Within r²SCAN+rVV10, a full inhibitor layer of phenol (bound by phenol → C6H5O* + ½ H2) on TiN (100), bare (1.78 nm² cell, 5.6 molecules per nm²) (remark: this method missed its lab check on layers' densities and losses; its electronic state is in doubt) is found to have a layer-averaged reaction energy per molecule of -1.62 eV.
A full inhibitor layer of butanethiol (bound by BuSH → C4H9S* + ½ H2) on bare W(110) (1.48 nm² cell, 6.1 molecules per nm²) was studied in optB88-vdW//r²SCAN+rVV10 (remark: r2SCAN+rVV10 missed its lab check on layers' densities and losses), where its layer-averaged reaction energy per molecule equals -2.44 eV.